- gas-phase reaction Al(CH3CH(CH3)O)(CH3)2 + Si(CH3)(OSiH3)3 → Al(CH3)3 + Si(OSiH3)3(OCH(CH3)2), second reactant: a molecular model of a methyl; surface modeled: a low-k organosilicate: transition-state theory with Eckart tunneling on ωB97M-V//ωB97X-D3(BJ) (remark: not checked against measurements; another of the model's groups binds in the highest saddle, which may lie too low) base-10 logarithm of the limiting high-pressure rate constant k∞ in cm³ molecule⁻¹ s⁻¹ at 100 °C -25.7, base-10 logarithm of the limiting high-pressure rate constant k∞ in cm³ molecule⁻¹ s⁻¹ at 200 °C -24.1, base-10 logarithm of the limiting high-pressure rate constant k∞ in cm³ molecule⁻¹ s⁻¹ at 300 °C -23.0, base-10 logarithm of the limiting high-pressure rate constant k∞ in cm³ molecule⁻¹ s⁻¹ at 400 °C -22.2
- polar orthorhombic (Pca21) HfO2 with Si on 6.25% of the cation sites, with the dopants filling adjacent cation planes in turn, normal to the polar phase's c axis, stress-free, Hf30Si2O64 cell, uniform polarization reversal through the tetragonal structure: r²SCAN (remark: not checked against measurements; the tetragonal structure is distorted) polarization reversal barrier 22.0 meV per formula unit, relative energy of the reversed state (initial state = 0, dopants not redistributed) 0.0 meV per formula unit, spontaneous polarization Ps (half the switched charge along c) 43.3 μC/cm²
- O_i in a-In-Ga-Zn-O (In:Ga:Zn = 3:1:1), site where it relaxes to a peroxide ion in the 0 charge state, with one O coordinated to In at 2.11 and 2.11 Å and the other to Zn at 2.06 Å and In at 2.15 Å: HISS (remark: a learned potential made the glass; not checked against measurements, and a related check on crystals missed; a single hole may be bound too weakly; one site in one model; a lower form of another sort isn't counted) effective two-electron correlation energy (U_eff) -2.05 eV
- amorphous InGaZnO4 cooled from the melt at 3 K/ps, Ga atom (bonded to 5 O; 3.47 Å from the defect) at interstitial H (charge +1; as a hydroxyl; nearest metals Ga at 2.5 Å, Zn at 2.7 Å, Zn at 2.7 Å, In at 2.8 Å and Zn at 2.8 Å): r²SCAN (remark: not checked against measurements; a learned potential made the glass; without the cell's charged background, about 0.2 eV higher per unit of positive charge; with the core hole its sign may differ) initial-state Ga 1s core-level binding energy shift relative to the Ga average in the defect-free film 0.11 eV, initial-state gallium 1s core-electron binding energy minus that of the same atom without the defect 0.06 eV
- Si(111) terminated with one H per outermost Si atom, etch step (*Si)SiCl3 → *SiCl + SiCl2(g) (SiCl2 leaving; once the site has reacted with 2 HCl), 1.15 nm² surface cell: transition-state theory on rev-vdW-DF2//r²SCAN+rVV10 (remark: r2SCAN+rVV10 missed its lab check on barriers; its electronic state is in doubt) log10 of the rate constant of the barrier-crossing step at 25 °C, with k in s⁻¹ -12.9, log10 of the rate constant of the barrier-crossing step at 250 °C, with k in s⁻¹ -1.7, log10 of the rate constant of the barrier-crossing step at 600 °C, with k in s⁻¹ 4.3
- ZnEt2 adsorbed on β-Si3N4(0001) with 6.0 F and 6.0 NH per nm², not dissociated, surface concentration 0.67E14 cm-2: r²SCAN+rVV10 (remark: not checked against measurements) E_ads (negative for stable adsorption) -0.58 eV
- H2O-based thermal ALD of ruthenium from [Ru(η⁵-2,4-Me2C5H5)2] on Ru(0001), doses: 10 Pa for 2 s then 100 Pa for 10 s, with 5 s purges, dmpd: 2,4-dimethylpentadienyl: a mean-field microkinetic model on optB88-vdW//rev-vdW-DF2 (worse than guessing on published processes) (remark: this model missed its lab check; the model has no sink for the precursor's carbon, so any that stays limits growth; self-limited growth) net GPC (Ru, 300 °C) 1.2 atoms/nm², net GPC (Ru, 400 °C) 1.5 atoms/nm²
- the transition state in the aqueous cleavage of the Ge-H bond of GeH(GeH3)2-H (a cluster model of germanium) by HF2⁻, 2 further explicit waters, etchant at 1 mol/L, direct path with no adduct; at this point: Ge-F forms, Ge-H breaks and H transfer: ωB97M-V/SMD//B3LYP-D4 Ge-H WBO (bond to leaving group) 0.35, IAO atomic charge at the Ge centre 0.45 e, intrinsic atomic orbital (IAO) charge of the departing hydrogen -0.25 e, Wiberg bond index (WBI) for the incipient Ge–F bond 0.34
- FeF⁻ + CO channel of dissociative attachment to FeF(CO) in the gas phase: CCSD(T)//ωB97X-D3(BJ) (remark: not checked against measurements) thermochemical onset at 0 K -0.22 eV
- bare Si(001)-2×1 surface, reaction PH3(g) → PH2* + H* (dissociative adsorption; PH2 goes to the Si atom and H to the Ga atom) at the two atoms of one dimer (bare Si and bare Ga), 2.36 nm² surface cell: transition-state theory on RPBE//r²SCAN+rVV10 (remark: r2SCAN+rVV10 missed its lab check on barriers) base-10 logarithm of the per-site rate (s⁻¹, per free site) of barrier crossing from the gas at 1 Torr and 400 °C -0.9, base-10 logarithm of the per-site rate (s⁻¹, per free site) of barrier crossing from the gas at 1 Torr and 600 °C 0.0, base-10 logarithm of the per-site rate (s⁻¹, per free site) of barrier crossing from the gas at 1 Torr and 800 °C 0.5, base-10 logarithm of the per-site rate (s⁻¹, per free site) of barrier crossing from the gas at 1 Torr and 1000 °C 1.0
- amorphous HfO2 surface bearing 6.7 OH groups per nm², tetrakis(dimethylamido)hafnium adsorbed on a full inhibitor layer of pivalic acid (bound by tBuCOOH + OH* → C5H9O2* + H2O; 3.3 per nm²), less one molecule per cell,, 1.19 nm² supercell: optB88-vdW//r²SCAN+rVV10 (remark: not checked against measurements; one patch of a glass that a learned potential made) energy of molecular adsorption, with negative values meaning bound -1.36 eV
- wurtzite AlN with Y on 16.7% of the cation sites, (0001) film at +1% biaxial strain, one quasi-random Al40Y8N48 cell: r²SCAN+rVV10 volume per cation 23.11 Å3, c-to-a ratio 1.546, average internal parameter u 0.3906, mean in-plane stress (tensile positive) 3.5 GPa
- amorphous Ga2O3, O atom (of a hydroxyl; neighbours Ga at 1.85 Å (which has 4 O), Ga at 1.94 Å (5 O); H at 1.008 Å; 1.01 Å from the defect) at interstitial H (charge +1; as a hydroxyl; nearest metals Ga at 2.2 Å, Ga at 2.3 Å, Ga at 2.6 Å, Ga at 2.9 Å and Ga at 2.9 Å), 1 eV broadening, energy scale calibrated to ZnO's measured peak: r²SCAN with half a core hole (remark: not checked against measurements; a learned potential made the glass; includes a lasting rearrangement of the glass) maximum cross-section σ_max of the 1st of 2 O K-edge absorption peaks 0.86 Mb, oxygen K-edge photoabsorption cross section at peak 2 of 2 1.63 Mb
- gaseous SiBr(OMe), name: bromo(methoxo)silicon: B2GP-PLYP-D3(BJ)//ωB97X-D3(BJ) (remark: not checked against measurements) ionisation energy (vertical) 9.42 eV, IP_ad 8.86 eV, vertical electron affinity 0.16 eV, AEA 0.56 eV, anion vertical detachment energy 1.02 eV
- one Al atom on free-standing monolayer 1H-MoS2 with one S vacancy in the top face, under 4% biaxial tensile strain, at the top of the penetration barrier: r²SCAN+rVV10 sheet distortion energy (E_dist) 4.47 eV
- the reaction TiCpCl2* → TiCpCl* + Cl* on N/Ti-terminated TiN(100): rev-vdW-DF2 (remark: this method missed its lab check) activation energy from the adsorbed reactant 0.83 eV
- gas-phase DEA reaction GeH(NH2)2 + e⁻ → Ge(NH2)2 + H⁻: r²SCAN-D4//ωB97X-D3(BJ) (remark: not checked against measurements) thermochemical onset at 0 K 0.62 eV
- L12 Al3Zr (Pm-3m): PBEsol + Boltzmann transport (remark: the same calculation in r2SCAN missed its lab check) EMFP at 295 K (ρλ product / phonon-limited resistivity) 10.4 nm, current-weighted electron mean free path at 295 K 11.0 nm
- post-reaction complex of the gas-phase protolysis Rh(CH2CHCH2)(CO)2 + HCOOH → Rh(HCOO)(CO)2 + CH3CHCH2, S = 0: ωB97M-V//ωB97X-D3(BJ) (remark: not checked against measurements) ΔH_298 with respect to the isolated reactants -49.8 kJ mol⁻¹
- Al3Sc (Pm-3m), free-standing 0.61 nm thick (100) film, 3 atomic layers, both faces Al-terminated, with 6 Cl atoms/nm² adsorbed in an ordered layer on the top face: r²SCAN z(Cl) − z(highest film atom) 1.91 Å, minimum distance between adsorbed Cl and its nearest Al neighbor 2.40 Å
- near-interface H_i at the GaN(0001)/Al2O3 interface, 2.0 Å into amorphous Al2O3 from interface 2, N face (000-1) of GaN against Al2O3, bonded to 1 O at charge +1 and to 2 Al at charge -1: r²SCAN (remark: one site in one model; a metastable level in HSE06; its depth differs with its charge; the same calculation in HSE06 missed its lab check) Fermi level position above the GaN VBM where the stable charge state changes between 0 and -1 0.50 eV
- wurtzite ZnO (P63mc), Co on Zn's site, charge 0, spin 3/2, about C3v symmetry, nucleus: O with 3 Zn at 1.97 Å and 1 Co at 1.99 Å, 1.99 Å from the atom with the most spin, mean of 4 alike: r²SCAN on HSE06 geometries (remark: in a test radical the isotropic part was over 25% off the all-electron value) isotropic ¹⁷O hyperfine constant A_iso -14.5 MHz, ¹⁷O anisotropic hfi parameter (A∥ − a)/2 -2.62 MHz
- an extra Li atom in borosilicate glass with four B to 15 Si, mean over cells' lowest sites: r²SCAN+rVV10 on r²SCAN geometries (remark: not checked against measurements; the glass is a bond-switching model; charge or spin leaves the guest in some cells) (0/+) CTL above the VBM 5.32 eV
- gas-phase reaction AlMe3 + H2S → AlMe2(SH) + CH4: transition-state theory on r²SCAN-D4//PBE0-D3(BJ) (remark: not checked against measurements; the barrier from the reactants' complex may be much higher) log10 of the rate per molecule in s⁻¹ at a co-reactant partial pressure of 100 Pa and 200 °C 2.9, log10 of the rate per molecule in s⁻¹ at a co-reactant partial pressure of 100 Pa and 300 °C 2.9, log10 of the rate per molecule in s⁻¹ at a co-reactant partial pressure of 100 Pa and 400 °C 2.9